First-principles data

## monoclinic LiSr2LaSe4 (P2/m)
r2SCAN+SOC results
electron effective mass m*: 0.48 m_e

## cubic SrPbF6 (Fm-3m)
DFT-r2SCAN results
electron effective mass m*: 0.99 m_e

## tetragonal Cs2TeO4 (I-42m)
SCAN+rVV10 results
electron effective mass m*: 0.76 m_e

## triclinic CaHgIn2F10 (P-1)
DFT (LDA) results
electron effective mass m*: 0.54 m_e

## trigonal Ag2HfBr6 (P-31m)
DFT (LDA) results
remark: doubtful
electron effective mass m*: 0.97 m_e

## monoclinic Mg2CdZnS4 (Cm)
DFT-r2SCAN results
electron effective mass m*: 0.24 m_e

## monoclinic AcLaTl2Se3S (Pm)
DFT-r2SCAN results
electron effective mass m*: 1.24 m_e

## triclinic AuPSe4 (P-1)
r2SCAN+D3(BJ) results
remark: doubtful
electron effective mass m*: 0.67 m_e